Calculated properties

r²SCAN-D4//ωB97X-D3(BJ) gives the dissociative (e,2e) reaction of gas-phase SnClBr₂ leading to neutral SnBr₂ and the Cl⁺ ion (remark: not checked against measurements) a 0 K thermochemical limit for the reaction of 15.13 eV.
DFT-PBEsol predicts that rutile TiO₂ with 1 Ti replaced by Al and 1 O by F in a supercell of 8 formula units (lowest arrangement found, (110) film clamped to the lattice of MoO2, space group P1, the ideal rutile cell's axes a ≤ b) (remark: the same calculation in PBEsol on the r2SCAN+rVV10 structure missed its lab check) has a high-frequency dielectric constant along a of 5.69, a clamped-ion permittivity along the b axis of 5.64 and an optical-frequency dielectric constant for E ∥ c of 7.05.
r²SCAN-D4/SMD//B3LYP-D4 predicts that the oxidative attack of aqueous HO₂⁻ on the Si–Ge bond of the SiH₂(GeH₃)–GeH₃ cluster model of SiGe (3 further explicit waters, etchant at 1 mol/L, multistep oxidation) (remark: this method missed its lab check; the change with temperature is unreliable; ωB97M-V's barriers for Ge and SiGe are far above those from measured etch rates) has a per-bond log10 TST rate (rate in s⁻¹) for 1 M etchant at T = 80 °C of 7.2.
r²SCAN-D4//ωB97X-D3(BJ) predicts that gaseous SiH2(iBu) (name: dihydrido(isobutyl)silicon) (remark: this method's mean absolute error is over its lab check's limit) has an EA_adiab of 1.11 eV.
CCSD(T)//ωB97X-D3(BJ) predicts that the gas-phase ion-pair formation e⁻ + SeEtF → SeF⁻ + C2H5⁺ + e⁻ (remark: not checked against measurements) has a 0 K thermochemical limit for the reaction of 8.55 eV.
r²SCAN+rVV10 gives h-BN-like Al₀.₆₇Sc₀.₃₃N with 8.33% La substitution on the cation sublattice, layers constrained to be planar (clamped to the wurtzite phase's (0001) plane at -1% biaxial strain, one quasi-random Al28Sc16La4N48 cell) (remark: not checked against measurements) a cell parameter a of 3.296 Å and a lattice parameter c of 4.726 Å.
r²SCAN+rVV10 predicts that polar Pca2₁ HfO₂ containing Be on 3.12% of cation sites together with compensating O-site vacancies on 1.56% of O sites ((001) film at +2% biaxial strain, one quasi-random Hf31BeO63 cell, single domain, axis 1 the long one and 3 along the polarization as counted from fluorite) (remark: not checked against measurements) has a piezoelectric constant e33 of -2.32 C m⁻², a piezoelectric constant e31 of -2.82 C m⁻², a piezoelectric constant e32 of -1.81 C m⁻², a piezoelectric constant e15 of -0.49 C m⁻² and a piezoelectric constant e24 of 0.33 C m⁻².
rev-vdW-DF2 gives the reaction Ru(CH2CHCHCH2)(PhEt)* + O* → Ru(cyclo[C(CH2CH2)CHCHCHCHCH])(CH2CHCHCH2)* + OH* on Ru(10-15) (PhEt: ethylbenzene) (remark: this method missed its lab check; only an estimate, as no saddle converged; further bonds break past the saddle) an activation energy relative to the separately adsorbed reactants of 1.82 eV.
r²SCAN+rVV10//rev-vdW-DF2 predicts that NH₃* → NH₂* + H* on Rh(111) already carrying 6.0 × 10¹⁴ N adatoms/cm² (1.01 nm² cell) (remark: the same calculation in rev-vdW-DF2 missed its lab check on clean surfaces' barriers; the layer has a lower arrangement that the search missed; the slab's lower magnetic state isn't used) has a forward barrier Ea,fwd, referenced to the adsorbed reactant of 1.89 eV, an ETS − E(gas-phase reactant) of 0.34 eV and a ΔETS relative to the clean surface (gas-phase reference for both) of 0.23 eV.
r²SCAN+rVV10 gives a Co atom (bonded to 5 C and Co, and to 2 Al and Ru of the surface) of intact adsorbed dicobalt hexacarbonyl tert-butylacetylene on pristine RuAl(110) (coverage 1.00 per nm²) (remark: at best metastable, as a reacted form is lower) a height along the surface normal, measured from the adsorbate-free slab's topmost heavy atom of 2.0 Å.
r²SCAN-D4/SMD//B3LYP-D4 with no outer waters gives the aqueous conversion of [Ta(C2H4NO2)(OH)4] (distorted octahedral, singlet, ligand bound by 1 O on N and 1 carbonyl O, protonated at amide N) to [TaO(C2H4NO2)(OH)2(H2O)] (octahedral, singlet, ligand bound by 1 O on N and 1 carbonyl O, protonated at amide N) (balanced by liquid water; ligand, in any protonation state: acetohydroxamate) (remark: not checked against measurements) a standard-state Gibbs free energy change (25 °C) of 7.0 kJ mol⁻¹.
r²SCAN ΔSCF on r²SCAN+rVV10 geometries predicts that a surface Al atom (bonded to 5 O, and to N of the adsorbate; 1.8 Å below the adsorbate-free surface's top heavy atom) beside intact adsorbed SiH2(NMe2)2 on amorphous Al₂O₃ bearing 7.2 OH groups per square nanometer (coverage 0.90 per nm²) (remark: its lab check passed, but had no case like this; one small patch, and a learned potential made the glass; the surface is metastable, as it has a lower form) has an Al 2p3/2 binding energy shift relative to the substrate peak of 0.58 eV, an initial-state contribution to the Al 2p3/2 core-level shift relative to the substrate peak of 0.60 eV and a final-state component of the Al 2p3/2 CLS (referenced to the substrate line) of -0.02 eV.